V$_2$S$_3$ in No. 167, 2 GPa
functional: HISS
volume: 14.7 Å³/atom

Zn$_2$KBSe$_3$Cl$_2$ in No. 155
functional: SevenNet-0 (machine-learned potential)
remark: doubtful: it relaxed to a cell whose proportions differ from the given one's by over 8%
volume: 31.2 Å³/atom